formula & case & method & remark & result \\
\hline
β-Si$_3$N$_4$(0001) with NH$_2$ and NH coverages of 6.0 and 6.0 nm⁻² & band of the C-C stretch of CH bonded to two C and Hf (the lower in wavenumber of 2 such; one mode per cell) at the reacting site after the step N-H* + HfCp(NMe2)3 → N-Hf(C5H5)(NMe2)2* + HNMe2, cell covering 1.5 square nanometres & rev-vdW-DF2 & the product may have lower forms & average length of the bonds undergoing the stretching vibration 1.420 angstrom \\
low-cristobalite SiO$_2$(101) (single-silanol coverage: 4.9 nm⁻²) & band of the O-H stretch of OH bonded to B (one mode per cell) at the reacting site after the step B-O-H* + Hf(NMe2)4 → B-O-Hf(NMe2)3* + HNMe2 (earlier: BCl3 binds at O-H and loses Cl as HCl, then H2O replaces the grafted group's Cl with OH, releasing HCl (twice)), cell covering 1.6 square nanometres & r2SCAN+rVV10 & the product may have lower forms & average length of the bonds undergoing the stretching vibration 0.962 angstrom; Cartesian spring constant between the bonded atoms along the internuclear axis 49.1 eV/Å² \\
bare monoclinic HfO2(-111) & band of the antisymmetric Si-Cl stretch of Cl bonded to Si (one mode per cell) at the reacting site after the step SiCl4 → SiCl3* + Cl*, 1.3 nm² cell & rev-vdW-DF2 & the product may have lower forms & average length of the bonds undergoing the stretching vibration 2.038 angstrom \\
amorphous InGaZnO4 with 6.9 OH per nm² & band of the symmetric C-H stretch of CH3 bonded to C (2 modes per cell) at the reacting site before the step O-AlMe(OiPr)* + H2O → O-Al(OH)(OiPr)* + CH4 (earlier: AlMe2(OiPr) monomer binds at O-H and loses Me as CH4), 1.2 nm² cell & r2SCAN+rVV10 & one small patch, and a learned potential made the glass & average length of the bonds undergoing the stretching vibration 1.094 angstrom; Cartesian spring constant between the bonded atoms along the internuclear axis 29.7 eV/Å² \\